DFT results

| formula | symmetry | theory | energy of formation [eV per atom] |
|---|---|---|---|
| Be4IrGa | F-43m | SevenNet-0+D3(BJ) (machine-learned potential) | -0.42 |
| TaNb3V4Al4 | Pmm2 | BEEF-vdW | -0.22 |
| Zn3Ag5Al4 | Cm | r2SCAN meta-GGA | -0.03 |
| Na2ZnPbSeS3 | Cm | DFT (PBEsol) | -0.63 |